Simulation summary

Co₂ZnSi (P4/mmm), (110) slab, thickness t = 7.6 Å / r²SCAN / work function φ 4.8 eV
Mg₂BiN (R3̄m) / r²SCAN / E_f -0.6 eV per atom
Ti2CoGa (P4/mmm), Pd substituting for Co, 1 in 8 / HSE06 / substitutional energy -0.7 eV
ScPd2Cu (I4/mmm), (100) surface, 8.0 Å film / r²SCAN / calculated band gap 0.0 eV